Computed values

We ran DFT-PBE on L12 ScIr₃ (111) (11.2 Å thin film) (remark: doubtful: it includes the strain energy of another functional's geometry) and found that its γ_surf is 1.97 J/m². When a neutral titanium vacancy (VTi) in TiZrN₂ [#123] (32-site supercell, all Δμ = 0 relative to the elemental phases) is calculated with r2SCAN+rVV10, the energy of formation is 2.75 eV. We ran PBE+D3(BJ) on neutral hydrogen in an interstitial position (Hᵢ) in La₂BiO₂ [#139] (25-site supercell, all Δμ = 0 relative to the elemental phases) (remark: doubtful: it includes the strain energy of another functional's geometry) and found that its energy of formation is 0.42 eV. When neutral oxygen in an interstitial position (Oᵢ) in beta-Nb₂N (supercell size: 27 atoms) is calculated with DFT-PBE, the mean density of states in a window of roughly ±0.4 eV centred on EF is 0.480 states/eV per atom. When CsCl-type YCu (110) (9.7 Å thin film) is calculated with DFT-PBEsol, the E_vac − EF is 3.26 eV. When HfZrC₂ (10-10) [#166] (5.7 Å thin film) is calculated with DFT-PBE, the mean NN distance is 2.141 angstrom, the slab thickness d between the centres of the outermost atoms is 4.385 angstrom and the smallest interatomic separation is 2.126 angstrom. We ran revPBE on face-centered cubic Ag and found that its mean density of states in a window of roughly ±0.2 eV centred on EF is 0.271 states/eV per atom and its average band velocity magnitude at EF is 14.11 10⁵ m/s. When Al2PAs [R3m] is calculated with AM05, the electron band mass is 0.32 m0. We ran DFT (LDA) on a neutral indium vacancy (VIn) (site 3 of 3) in In₃AlN₄ [#156] (supercell size: 32 atoms) (remark: doubtful: the moment doesn't fit the electron count, so bands are partly filled on this k-mesh) and found that its total spin magnetic moment of the cell is 2.86 μB and its largest single-site spin moment (m_max) is 0.453 μB. When HfZrSe₄ (11-20) [#166] (5.0 Å thin film) is calculated with DFT-PBEsol (remark: doubtful), the E_vac − EF is 4.84 eV. We ran rev-vdW-DF2 on a sheet of Mo₂S₃Se [#8] (1 ML) (remark: doubtful) and found that its ionization potential (IP) is 6.17 eV. When NiCu₄ [#12] is calculated with MACE-MPA-0 (machine-learned potential), the formation energy per atom is 0.00 eV/atom. We ran DFT-PBE on a (111) film of RuGe₂ (around 14 angstroms thick, outermost germanium swapped out for silicon) and found that its E_vac − EF is 4.81 eV. When CuPt-ordered InGaP₂ (11-20) (4.0 Å thin film) is calculated with rSCAN, the electron affinity χ is 3.66 eV. We ran DFT-PBEsol on a zinc atom occupying a copper lattice site (ZnCu) in NiCuSi [#216] (1/8 substitution) and found that its unit-cell edge length a is 5.380 angstrom, its doped-site bond distance d_avg, averaged over the 4 nearest neighbours is 2.331 angstrom and its change in average atomic volume is 0.571 %. When Be₅Hf [#191] is calculated with DFT (LDA), the mean atomic volume is 9.7 A^3/atom.